First-principles data

Crystal	Space group	System	Method	Remark	Result
HgZnCdSe3	Cc	+2% uniaxial strain along [010], other dimensions held	DFT (PBEsol)	doubtful: the gap is so narrow that the bands may be crossed or inverted	computed band-gap energy 0.08 eV
Rb<sub>2</sub>TiCl<sub>6</sub> (rubidium hexachlorotitanate(IV))	R-3, rhombohedral	at the lattice parameters of Rb<sub>2</sub>ZrCl<sub>6</sub>	DFT (PBEsol)	-	lowest optical phonon frequency at Γ (imaginary shown as negative) 21.83 1/cm; average high-frequency dielectric constant 3.192; mean long-wavelength refractive index 1.786; Δn (n<sub>e</sub> − n<sub>o</sub>) 0.001